DFT results

When a (112̄0)-oriented CsVBr₃ surface (P6₃/mmc) (7.5 Å thick) is calculated with DFT-PBE (remark: not the ground state), the valence band maximum below the vacuum level is 2.98 eV.